DFT results

We ran r2SCAN meta-GGA on Hf$_3$Lu$_2$Si$_4$ in Pnma, orthorhombic and found that its shear modulus is 77 GPa and its Young's modulus is 193 GPa.